Computed values

When BaO3Ti (perovskite, P4mm) is measured, the band gap is 3.3 eV (approximate). At the HSEsol level, orthorhombic perovskite BaO3Ti shows a calculated band gap of 3.51 eV.
According to GGA-PBEsol, GeO8Ti3 (P3) has a calculated band gap of 3.60 eV.